Formula; Space group; Case; Functional; Remark; Result
CaV2Ga4; I4/mmm; -; PET-OMAD-S (machine-learned potential); without LO-TO splitting; maximum zone-center phonon frequency (no LO-TO splitting) 265 cm⁻¹
hexagonal CdS; -; ε_[0001] = +1%, uniaxial; r2SCAN meta-GGA; -; "elastic strain energy 0.515 meV/atom; applied uniaxial stress (σ > 0 for tension) 0.654 GPa"